Computed values

Formula; Space group; System; Theory; Remark; Result; lab value
HfPtS₄; P2/m; (100) biaxial strain, ε = +0.75%; rev-vdW-DF2; -; electron effective mass 0.42 electron masses; -
Ni₂GeSi; Pmn2₁; +1% [010] uniaxial strain; DFT (PBEsol); -; "density of states within about 0.2 eV of the Fermi level 0.294 states/eV per atom; energy relative to the unstrained cell 0.644 meV/atom; uniaxial stress, positive in tension 1.572 GPa"; -
cubic rubidium lead iodide; Pm3̄m; -; DFT (PBE); -; electron effective mass 0.17 electron masses; -
MnFe₂PtB₂; Cmm2; -; r2SCAN meta-GGA; -; "density of states within about 0.4 eV of the Fermi level 0.467 states/eV per atom; spin polarisation near the Fermi level -28.37 %; largest spin moment on one atom 3.353 μB"; -
AuInCr₄Se₈; F4̄3m; -; r2SCAN meta-GGA; -; magnetic moment 0.86 μB per atom; -
NaCl-type yttrium monoselenide; -; -; r2SCAN+rVV10; -; "density of states within about 0.2 eV of the Fermi level 0.488 states/eV per atom; mean Fermi velocity 8.658 10⁵ m/s"; -
strontium stannate; Pm3̄m; at 10 GPa; HSE06@PBE; -; computed band gap 3.97 eV; SrSnO3 (perovskite, Pnma) at ambient pressure: optical gap = 4.06 eV
RuNbS₄; -; 2D sheet; DFT (PBE); -; "mean distance to the nearest neighbour 2.395 Å; height between the outermost atoms 3.169 Å; lattice constant a 3.341 Å; lattice constant b 5.476 Å; mean distance from the Ru site to its 6 nearest neighbours 2.389 Å"; -
orthorhombic gadolinium scandate; -; (001) biaxial strain, ε = +1%; rigid-ion Morse (force field); -; "energy relative to the unstrained cell 2.248 meV/atom; mean in-plane stress, positive in tension 2.787 GPa"; -
rutile titanium dioxide; P4₂/mnm; (001) biaxial strain, ε = -1%; Buckingham (force field); -; "energy relative to the unstrained cell 2.935 meV/atom; mean in-plane stress, positive in tension -4.711 GPa"; -
TiSnS₄; Imma; -; PET-OMAD-S (machine-learned potential); -; volume 21.1 Å³ per atom; -
BeZnSeTe; P3m1; (0001) biaxial strain, ε = +3%; DFT (PBEsol); -; strain normal to the (0001) plane -1.386 %; -
antimony; P6₃/mmc; -; MS2; doubtful: it includes the strain energy of another functional's geometry; energy relative to the R-3m structure 124.8 meV/atom; -
AgInSn; Amm2; -; DFT (PBE); -; mean Fermi velocity 11.13 10⁵ m/s; -
HgSnS₂; P4mm; -; DFT (PBE); doubtful: it includes the strain energy of another functional's geometry; formation energy -0.06 eV per atom; -
Au₃TaSe₃S; R3m; -; revPBE; -; hole mass (harmonic mean over directions) 0.481 m_e; -
In2GaAlO6; P-6m2; -; PBE+D3(BJ); -; formation energy -2.12 eV per atom; -
MnTiCl6; -; sheet; r2SCAN meta-GGA; -; ionization energy 6.76 eV; -
defect chalcopyrite mercury thiogallate; -; -; r2SCAN+rVV10; -; computed band gap 2.07 eV; band gap = 2.84 eV (defect chalcopyrite, 298 K)
gamma-germanium nitride; Fd3̄m; -; PET-OMAD-S (machine-learned potential); -; formation energy -0.15 eV per atom; Ge3N4 (phase not stated): formation enthalpy = -65.3 kJ/mol (298 K)
Sn₄TeS₃Se₄; P3m1; -; DFT (PBEsol); -; computed smallest direct gap 0.610 eV; -
zinc silicon nitride; P3m1; (0001) biaxial strain, ε = +1.2%; DFT (PBE); -; "lattice constant a 3.109 Å; lattice constant c 5.245 Å; density 4.593 g/cm³; mean distance to the nearest neighbour 1.800 Å; shortest distance from Zn to its first shell of neighbours 1.967 Å; longest distance from Zn to its first shell of neighbours 2.129 Å"; -
Ge7Sn; Amm2; -; SevenNet-l3i5 (machine-learned potential); -; volume 25.1 Å³ per atom; -
ScGaSb₂; R3̄m; -; PET-MAD-S 1.6 (machine-learned potential); -; "elastic constant C44 34.76 GPa; Poisson's ratio (Hill average) 0.324; longitudinal speed of sound in a polycrystal 4.031 km/s; transverse speed of sound in a polycrystal 2.055 km/s; elastic Debye temperature 234.8 K"; -
Ta₃Mo₃Si₂C₄; P3m1; -; DFT (PBEsol); -; volume 12.2 Å³ per atom; -
titanium aluminide; P4/nmm; +2% [110] uniaxial strain; r2SCAN meta-GGA; -; "density of states within about 0.2 eV of the Fermi level 0.877 states/eV per atom; uniaxial stress, positive in tension 1.256 GPa"; -
NbP; P-6m2; -; WC; -; density of states within about 0.2 eV of the Fermi level 0.256 states/eV per atom; -
Al₆AsSb₅; P3m1; -; DFT-LDA; -; electron effective mass 0.12 electron masses; -
indium monosulfide; I4/mcm; +0.75% [001] uniaxial strain; HSE06@PBE; -; computed band gap 0.81 eV; unstrained InS (orthorhombic, Pnnm): band gap = 1.9 eV
SrCaTiSnO₆; Pmmm; -; HSE06 hybrid DFT; -; computed band gap 4.46 eV; -
Ir₂Pd; I4/mmm; -; PET-MAD-S 1.6 (machine-learned potential); without LO-TO splitting; highest zone-center phonon 189 cm⁻¹; -
molybdenum sulfide selenide; C2/m; (100) biaxial strain, ε = +2%; r2SCAN+rVV10; -; electron effective mass 0.63 electron masses; -